## MgAlBO4 in Imma
DD-RSH-CAM results
theoretical DD-RSH-CAM direct–fundamental gap difference Eg,dir − Eg: 0.00 eV

## dirhodium trioxide(II)
DD-RSH-CAM with spin-orbit coupling results
theoretical DD-RSH-CAM direct–fundamental gap difference Eg,dir − Eg: 0.00 eV

## CsBe2I5 in P31m
DD-RSH-CAM with spin-orbit coupling results
theoretical DD-RSH-CAM direct–fundamental gap difference Eg,dir − Eg: 0.06 eV

## NaNbO2 in P6_3/mmc
DD-RSH-CAM with spin-orbit coupling results
theoretical DD-RSH-CAM direct–fundamental gap difference Eg,dir − Eg: 0.10 eV

## AlRhO3 in R3c
DD-RSH-CAM with spin-orbit coupling results
theoretical DD-RSH-CAM direct–fundamental gap difference Eg,dir − Eg: 0.12 eV

## Si28B4C31 in P-43m
DD-RSH-CAM results
theoretical DD-RSH-CAM direct–fundamental gap difference Eg,dir − Eg: 0.11 eV

## wurtzite magnesium telluride
DD-RSH-CAM with spin-orbit coupling results
theoretical DD-RSH-CAM direct–fundamental gap difference Eg,dir − Eg: 0.00 eV

## ordered W0.5Mo0.5Se2 in P-6m2
DD-RSH-CAM with spin-orbit coupling results
theoretical DD-RSH-CAM direct–fundamental gap difference Eg,dir − Eg: 0.12 eV

## ilmenite-type magnesium metagermanate
DD-RSH-CAM with spin-orbit coupling results
theoretical DD-RSH-CAM direct–fundamental gap difference Eg,dir − Eg: 0.11 eV